Calculated properties

At the PBEsol level, In<sub>3</sub>Ga<sub>5</sub>Sb<sub>8</sub> (space group P3m1) shows an elastic stiffness coefficient c<sub>44</sub> of 20.15 GPa, a polycrystalline Poisson's ratio ν (Hill average) of 0.280, a Vickers hardness H<sub>V</sub> from an empirical formula of 3.667 GPa, a polycrystalline longitudinal sound velocity of 3.760 km/s, a polycrystalline transverse sound velocity of 2.079 km/s and a Debye temperature Θ<sub>D</sub> from the average sound velocity of 220.0 K.
According to HSE06, Zn<sub>3</sub>Pt (space group Pmm2) has a bulk modulus B<sub>0</sub> of 131 GPa.
At the r2SCAN level, BaLi<sub>2</sub>SbP (space group I4mm) (lattice fixed to that of Li<sub>2</sub>BaAsP) shows a ⟨d<sub>NN</sub>⟩ of 2.693 Å and a mean distance d<sub>avg</sub> of the 5 nearest atoms from the Sb site of 2.648 Å.
At the r2SCAN level, AlGa<sub>3</sub>N<sub>3</sub>As (space group P3m1) shows a lowest optical phonon frequency at Γ (imaginary shown as negative) of 67.51 1/cm.